Calculated properties

With r²SCAN, we obtain for V_O containing one H in amorphous In_3Ga_2Zn_1O_x (q = +1, H–Ga = 1.68 and 1.79 Å, nearest O at 2.64 Å from H) (remark: a learned potential made the glass; this method's wavenumbers just missed their lab check) a highest harmonic vibrational frequency of H of 1554 cm-1 and a q_Bader(H) of -0.51 e.
With rev-vdW-DF2, we obtain for Al(CH3)3 on Mo(110) (remark: some starts fell apart, so it may be short-lived) a ΔZPE of adsorption of -0.02 eV, a ΔWF on adsorption, 1.12 nm² per adsorbate of -0.65 eV and a highest harmonic vibrational frequency of the adsorbate of 3004 cm-1.
Calculations on In/Nb-codoped HfO2 in the antipolar Pbca phase, 6.25 cation% In and 6.25 cation% Nb (zero external stress, random alloy modelled by one Hf28In2Nb2O64 SQS) with DFT-LDA (remark: not checked against measurements) yield a shortest edge length of the pseudo-cubic unit cell of 4.947 Å, a second-longest pseudocubic lattice parameter of 5.002 Å and a maximum pseudocubic lattice parameter of 5.174 Å.
With optB88-vdW//rev-vdW-DF2, we obtain for the reaction MoH2(Cp)* → MoH(Cp)* + H* on Mo/N-terminated β-Mo2N(001) (remark: this method puts whole depositions too far uphill) a reaction energy at infinite separation of the adsorbed species of 0.23 eV.
With r²SCAN+rVV10, we obtain for the reaction O-H* + Ru(cymene)(chd) → O-Ru(chd)(cymene·H)* (Ru(cymene)(chd) = (1,3-cyclohexadiene)(p-cymene)ruthenium) at a full inhibitor layer of bis(dimethylamino)dimethylsilane (bound by SiMe2(NMe2)2 + H* → SiC4H12N* + C2H7N; 2.1 per nm²) on a-SiO2 with a surface OH coverage of 4.1 per nm² (surface cell area 1.45 nm²) (remark: not checked against measurements; one patch of a glass that a learned potential made; the slab has a lower form) a reaction energy with the products still adsorbed, referenced to the separated reactants of 0.94 eV.
Calculations on CH2N(C)CHC on δ-Ni2Si(100), Ni-terminated, in the b < a < c axis setting with RPBE//rev-vdW-DF2 (remark: the same calculation in rev-vdW-DF2 missed its lab check) yield a ΔE_f (vs. CH4(g), NH3(g), H2(g)) of 8.70 eV.
With harmonic transition-state theory on RPBE//rev-vdW-DF2, we obtain for the reaction TaH(Cp)* → Ta(Cp)* + H* on Si-terminated TaSi2(10-12) a base-10 logarithm of the forward reaction rate constant in s⁻¹ at 200 °C of 8.2, a base-10 logarithm of the forward reaction rate constant in s⁻¹ at 300 °C of 9.2, a base-10 logarithm of the forward reaction rate constant in s⁻¹ at 400 °C of 9.9 and a log10 of the reverse rate coefficient in s⁻¹ per surface site at 300 °C, for unit coverages of the reacting species of 9.1.
Calculations on diffusion of subsurface O toward the Si-terminated tetragonal MoSi2(112) surface (1.2 O atoms/nm², from the lowest-energy site at a depth of 2.15–4.3 Å to the lowest-energy site within 2.15 Å below the surface) with rev-vdW-DF2 + harmonic transition-state theory (remark: not checked against measurements) yield a decadic logarithm of the 200 °C rate coefficient in s⁻¹ of 10.3, a decadic logarithm of the 300 °C rate coefficient in s⁻¹ of 10.8 and a decadic logarithm of the 400 °C rate coefficient in s⁻¹ of 11.2.
With r²SCAN+rVV10, we obtain for polar orthorhombic (Pca21) Hf0.5Zr0.5O2 with Mn on 3.12% of the cation sites and compensating vacancies on 1.56% of the O sites (σ = 0, one Zr16Hf15MnO63 SQS supercell, coherent polarization reversal with polar/spacer layer exchange) (remark: not checked against measurements; another path to the same state is lower) a polarisation switching barrier of 105.1 meV per formula unit.
Calculations on the product complex (PC) for the ligand exchange AlH(CH3)2(g) + AlCl3(g) → AlH(CH3)Cl(g) + Al(CH3)Cl2(g) (S = 0) with r²SCAN-D4//ωB97X-D3(BJ) (remark: not checked against measurements) yield an enthalpy at 298 K with respect to the infinitely separated reactants of -164.2 kJ mol⁻¹.
Calculations on the reaction Ru(tmm)(CO)3 → Ru(tmm)(CO)2* + CO (Ru(tmm)(CO)3 = tricarbonyl(trimethylenemethane)ruthenium) at a full inhibitor layer of acetylacetone (enol) (bound by Hacac + NH2* → C5H7O2* + NH3; 3.4 per nm²) on amorphous Si3N4 with surface densities of 4.3 NH2 and 4.3 NH per nm² (10 Pa gas pressure, 1.16 nm² cell) with transition-state theory on ωB97M-V//r²SCAN+rVV10 (remark: not checked against measurements; from a constrained structure, not a true saddle; its edge-sharing tetrahedra may be unusually reactive; one patch of a glass that a learned potential made; the slab has a lower form; with estimated vibrations) yield a log10(k/s⁻¹) from the adsorbed state at 250 °C of -47.2.
Calculations on 3R-Nb2CS2 (crystal structure from r2SCAN) with GGA-PBEsol (remark: without dispersion, so weakly bound layers or chains may lie too far apart) yield a ⟨v_F⟩ of 5.71 ×10⁵ m/s.
Calculations on a vdW trilayer of MoS2 (AbA, bottom), WS2 (CaC, middle) and MoS2 (AcA, top) (sites labeled bottom to top, uppercase for anions and lowercase for cations, strained to the same lattice parameter) with HSE06 on r²SCAN+rVV10 geometries (remark: not checked against measurements) yield a calculated band gap E_g of 1.47 eV.
Calculations on the breaking of the Si-Ge bond in a cluster model of SiGe, Si(GeH3)2F-GeH3, on reaction with HF in the aqueous phase (1 M etchant, 3 more waters treated explicitly, associative channel) with LC-ωPBE-D3(BJ)/SMD//B3LYP-D4 (remark: this method missed its lab check; ωB97M-V's barriers for Ge and SiGe are far above those from measured etch rates) yield a Gibbs free energy barrier at 25 °C (largest rise from the reactants or any preceding minimum) of 95.2 kJ mol⁻¹ and a log10 of the pseudo-first-order Eyring rate constant per bond in s⁻¹ at 25 °C and 1 mol/L etchant of -3.9.
With r²SCAN+rVV10, we obtain for CF3CH2OH adsorbed on the clean Cu(111) surface (1.14 intact molecules per nm²) an E_def(surface) of 0.03 eV, a deformation energy of the adsorbate of 0.01 eV, an E_int between the deformed adsorbate and surface of -0.54 eV and a non-local van der Waals contribution to the adsorption energy of -0.28 eV.
With ωB97M-V/SMD//B3LYP-D4, we obtain for the second transition state in the aqueous cleavage of the Si-N bond of Si(OH)3-NHCH3 (a cluster model of SiCN) by HF (3 further explicit waters, etchant at 1 mol/L, associative path; at this point: Si-N breaks) a Wiberg bond order between the central Si and the leaving N of 0.10, an IAO partial charge of the central Si of 1.97 e and an intrinsic atomic orbital (IAO) charge of the departing nitrogen of -0.68 e.